Computed values

When chromium at the zinc position (Cr(Zn)) in B4 ZnO (charge +1, spin 3/2, about Cs symmetry, nucleus: Zn with 4 O at 1.96 to 2.04 Å, 3.28 Å from the atom with the most spin, mean of 3 alike) is calculated with DD-PBE0 on HSE06 geometries, the ⁶⁷Zn quadrupolar coupling constant C_Q is 11.0 MHz and the Voronoi spin population of the atom is 0.003 electrons.